Calculations on BH₃/c-TaN(100), clean surface, distorted (coverage 0.65 per nm², intact) with vdW-DF2 (remark: the thin slab distorts; the surface is metastable, as it has a lower form) yield a shortest bond from adsorbate B to surface N of 1.52 Å.